Computed values

| formula | symmetry | system | functional | remark | highest-frequency Γ mode without LO–TO splitting [cm⁻¹] |
|---|---|---|---|---|---|
| LiCd2GaS4 | I-42m | -3% biaxial strain in the (001) plane | HSE06 hybrid DFT | without LO-TO splitting | 362 |